First-principles data

formula & symmetry & case & theory & remark & net spin moment of the cell [μB] & largest spin moment on one atom [μB] \\
\hline
n = 2 Ruddlesden–Popper Sr$_{3}$Ti$_{2}$O$_{7}$ & - & Sc$_\text{Ti}$, 1-in-8 replacement & N12 & doubtful: the moment doesn't fit the electron count, so bands are partly filled on this k-mesh & 0.798 & 0.085 \\
geikielite (MgTiO3) & R-3 & Mo substituting for Ti, 1 in 8 & TASK & - & 2 & 1.681 \\